Calculated properties

1. Ag5Zn (R-3c): r2SCAN unscreened free-carrier plasma energy ħω_p 7.96 eV, lowest principal unscreened plasma frequency 7.84 eV, −ε1/ε2 at 633 nm 4.5, solar energy absorption of an opaque layer 12 %, visible light transmittance of a 10 nm film 44 %, energy width ΔE of the hyperbolic window 0.00 eV
2. VCrMnAl (F-43m): r2SCAN plasma frequency 1.13 eV, Fermi-surface rms average of vF 2.69 ×10⁵ m/s, ρ·λ 110 ×10⁻¹⁶ Ω m², transport spin polarization -80 %
3. SnAlSc6 (P4/mmm): r2SCAN compression modulus 68 GPa
4. AuCu2Y5 (I4/mcm): r2SCAN Y 4d orbital occupancy per atom 2.1, centroid of the occupied Y 4d PDOS (EF = 0) -1.52 eV, Cu 3d orbital occupancy per atom 9.7, centroid of the occupied Cu 3d PDOS (EF = 0) -3.25 eV, Au 5d orbital occupancy per atom 9.5, centroid of the occupied Au 5d PDOS (EF = 0) -5.14 eV
5. Ga6RhCa (P4/mmm): r2SCAN compression modulus 81 GPa
6. Rh3Sr2 (Cmce): r2SCAN reflectance at a wavelength of 450 nm 53 %, reflectance at a wavelength of 550 nm 55 %, reflectance at a wavelength of 633 nm 54 %, reflectance at a wavelength of 650 nm 55 %
7. AgGeBO4 (I-4): r2SCAN electron effective mass mn* (density of states) 0.41 m_0, effective density of states in the conduction band at 300 K 6.5e+18 per cm³, energy separation to the next conduction band 4.52 eV, effective hole mass 3.9 m_0, m*_DOS,h 14 m_0, effective valence band density of states (300 K) 1.4e+21 per cm³
8. SnGa4In3 (Pmmn): r2SCAN ΔEf 0.10 eV/atom
9. La2MgRh4Si3 (P-4m2): r2SCAN compression modulus 136 GPa
10. In8CuY2 (P4/mmm): r2SCAN compression modulus 62 GPa
11. CrCoN2 (R3m): r2SCAN interband ε2 averaged over 800–2500 nm 21
12. TiPd4Zn3 (Pmma): r2SCAN ΔEf -0.59 eV/atom